First-principles data

| compound | space group | system | functional | remark | result |
|---|---|---|---|---|---|
| Ir2Pt | I4/mmm | - | hybrid DFT (HSE06) | - | average DOS within approximately ±0.2 eV of the Fermi level 0.880 states/eV per atom; mean magnitude of the group velocity on the Fermi surface 5.947 10⁵ m/s |
| TiAgZnIn | P4mm | - | hybrid DFT (HSE06) | - | average DOS within approximately ±0.2 eV of the Fermi level 0.382 states/eV per atom; mean magnitude of the group velocity on the Fermi surface 5.490 10⁵ m/s |
| Cu5In | P-6m2 | - | optPBE-vdW | - | average DOS within approximately ±0.2 eV of the Fermi level 0.287 states/eV per atom |
| Mo6RuCo | Pm-3 | lattice parameters set to V6RuCo values | optB86b-vdW | doubtful | average DOS within approximately ±0.2 eV of the Fermi level 1.165 states/eV per atom |
| ZrVPb | I4/mmm | lattice parameters set to ZrVSb values | hybrid DFT (HSE06) | - | average DOS within approximately ±0.2 eV of the Fermi level 0.493 states/eV per atom |
| TiMoGe2Si2 | Amm2 | +2% axial strain along [001] at fixed cross-section | DFT (PBEsol) | - | average DOS within approximately ±0.2 eV of the Fermi level 0.432 states/eV per atom; ΔE vs. the undeformed cell 6.014 meV/atom; uniaxial tensile stress (negative in compression) 6.541 GPa |
| CuSe | Pmmn | - | OFR2 | - | average DOS within approximately ±0.2 eV of the Fermi level 0.485 states/eV per atom |
| CaRhSi5 | P4/mmm | - | DFT (PBEsol) | - | average DOS within approximately ±0.2 eV of the Fermi level 0.328 states/eV per atom |
| SrLaAg2Ga2 | P-3m1 | +2.4% axial strain in the [11-20] direction | DFT (r2SCAN) | - | average DOS within approximately ±0.2 eV of the Fermi level 0.838 states/eV per atom |
| Ni4LiSb | C2/m | - | AM05 | - | average DOS within approximately ±0.2 eV of the Fermi level 0.801 states/eV per atom |
| NbVW2 | Cmmm | - | HSEsol | - | average DOS within approximately ±0.2 eV of the Fermi level 0.570 states/eV per atom; mean magnitude of the group velocity on the Fermi surface 6.262 10⁵ m/s |
| LuIr | P6_3/mmc | - | DFT (LDA) | - | average DOS within approximately ±0.2 eV of the Fermi level 0.960 states/eV per atom; mean magnitude of the group velocity on the Fermi surface 3.572 10⁵ m/s |
| AgInGa | Ima2 | - | hybrid DFT (HSE06) | - | average DOS within approximately ±0.2 eV of the Fermi level 0.322 states/eV per atom |
| HfPdCuSi2 | I-4m2 | - | optB88-vdW | - | average DOS within approximately ±0.2 eV of the Fermi level 0.271 states/eV per atom |
| D019 Ti3In | P63/mmc | - | DFT (PBEsol) | - | average DOS within approximately ±0.2 eV of the Fermi level 0.991 states/eV per atom; ΔE relative to Pm-3m -6.22 meV/atom |
| SrPt2SiAl | I-4m2 | lattice parameters set to SrPt2GaAl values | rev-vdW-DF2 | - | average DOS within approximately ±0.2 eV of the Fermi level 0.485 states/eV per atom |
| WAs2 | C2/m | -0.5% biaxial strain in the (001) plane | optB86b-vdW | - | average DOS within approximately ±0.2 eV of the Fermi level 0.372 states/eV per atom |
| Ag3BiS4 | I-42m | - | DFT (LDA) | - | average DOS within approximately ±0.2 eV of the Fermi level 0.536 states/eV per atom |
| Sc3Pd2Ni | P4/mmm | - | hybrid DFT (HSE06) | - | average DOS within approximately ±0.2 eV of the Fermi level 0.489 states/eV per atom |
| InB2P2Sb | P3m1 | - | DFT (r2SCAN) | - | average DOS within approximately ±0.2 eV of the Fermi level 0.090 states/eV per atom |
| Ga2Al2N3As | P3m1 | at 5 GPa | WC | - | average DOS within approximately ±0.2 eV of the Fermi level 0.132 states/eV per atom |
| NbNi | P21/m | on the lattice of MoNi | hybrid DFT (HSE06) | - | average DOS within approximately ±0.2 eV of the Fermi level 0.696 states/eV per atom; mean magnitude of the group velocity on the Fermi surface 4.360 10⁵ m/s |
| MoSi2-type Zr2Pd | - | - | DFT (PBEsol) | - | average DOS within approximately ±0.2 eV of the Fermi level 0.672 states/eV per atom; mean magnitude of the group velocity on the Fermi surface 4.269 10⁵ m/s |
| Ti2TaSn | Ama2 | - | r²SCAN+SOC | - | average DOS within approximately ±0.2 eV of the Fermi level 1.360 states/eV per atom |